Crystal; Symmetry; Theory; Result
HfTi5Zn6; Immm; r²SCAN; "average net Bader charge per Hf atom 1.05 e; average net Bader charge per Ti atom 1.08 e; average net Bader charge per Zn atom -1.07 e"
CsAg2Br2Cl; Cmcm; r²SCAN+rVV10 shifted to the HSE06 gap; "index of refraction for a-polarized light (589 nm) 1.91; refractive index for 589 nm light polarised parallel to the b-axis 1.90; refractive index n_c at 589 nm 1.91"
SrY6OsBr12; R-3; r²SCAN+rVV10; "partial DOS of Sr 4d states at E_F per eV and Sr atom 0.030; partial DOS of Y 4d states at E_F per eV and Y atom 0.55; partial DOS of Os 5d states at E_F per eV and Os atom 0.023; partial DOS of Br 4p states at E_F per eV and Br atom 0.022"
CrCl3; C2/m; r²SCAN+U+rVV10; "average net Bader charge per Cr atom 1.65 e; average net Bader charge per Cl atom -0.55 e"